Calculated properties

1. half-Heusler YbPdBi: r2SCAN+rVV10 ρ_calc 11 g/cm³
2. tetragonal TiV3Pd12 (P4/mmm): DFT-r2SCAN Ti 3d PDOS per atom integrated over occupied states 2.6, mean energy of the filled titanium 3d states measured from the Fermi level -2.73 eV, V 3d PDOS per atom integrated over occupied states 3.6, mean energy of the filled vanadium 3d states measured from the Fermi level -1.93 eV, Pd 4d PDOS per atom integrated over occupied states 9.3, mean energy of the filled palladium 4d states measured from the Fermi level -3.17 eV
3. trigonal Ca2YbSb2 (P-3m1): r2SCAN+rVV10 effective mass of conduction electrons within the a–b plane 0.44 m_e, me* along c 0.58 m_e
4. monoclinic BiS2 (C2/m): r2SCAN+rVV10 density-of-states mass md* for holes 4.3 m_e, effective valence band density of states (300 K) 2.2e+20 cm⁻³, energy separation between the two highest valence bands 0.04 eV
5. tetragonal Co2RuGaC (P4/mmm): DFT-r2SCAN magnetic moment 0.0 μB/atom
6. Zr2FeRh (P4/mmm): DFT-r2SCAN imaginary part of the dielectric constant due to interband transitions at 0.5 eV 60, imaginary part of the dielectric constant due to interband transitions at 0.75 eV 53, imaginary part of the dielectric constant due to interband transitions at 1 eV 37, imaginary part of the dielectric constant due to interband transitions at 1.25 eV 26, imaginary part of the dielectric constant due to interband transitions at 1.5 eV 23, imaginary part of the dielectric constant due to interband transitions at 2 eV 18
7. orthorhombic K2ZnSiSe4 (Fddd): r2SCAN+rVV10 m*h,a 1.1 m_e, hole effective mass along the b axis 1.1 m_e, mh* along c 3.5 m_e
8. hexagonal Sc2MoB6 (P6/mmm): DFT-r2SCAN perceptual lightness L* 75, a* (CIELAB colour) 3, CIELAB yellow-blue coordinate b* 0.00, C* (CIELAB color) 3
9. tetragonal Sc2Rh3In (P4/mmm): DFT-r2SCAN average Bader charge of Sc 1.58 e, average Bader charge of Rh -1.24 e, average Bader charge of In 0.57 e
10. monoclinic Ba3CuU2S9 (Cm): r2SCAN+rVV10 Ba 5p PDOS per atom integrated over occupied states 6.0, occupied Ba 5p band center relative to the valence band maximum -12.83 eV, Cu 3d PDOS per atom integrated over occupied states 9.5, occupied Cu 3d band center relative to the valence band maximum -2.79 eV, U 6d PDOS per atom integrated over occupied states 2.9, U 5f PDOS per atom integrated over occupied states 2.9
11. orthorhombic LaZn7Al5 (Imm2): DFT-r2SCAN average volume of lanthanum atoms by Bader partitioning 22.1 Å³, average volume of zinc atoms by Bader partitioning 18.0 Å³, average volume of aluminum atoms by Bader partitioning 14.2 Å³
12. rhombohedral NaAg(BF4)2 (R-3): DFT-r2SCAN Ag 4d PDOS per atom integrated over occupied states 10, occupied Ag 4d band center relative to the valence band maximum -0.24 eV, B 2p PDOS per atom integrated over occupied states 0.8, occupied B 2p band center relative to the valence band maximum -6.17 eV, F 2p PDOS per atom integrated over occupied states 5.6, occupied F 2p band center relative to the valence band maximum -3.97 eV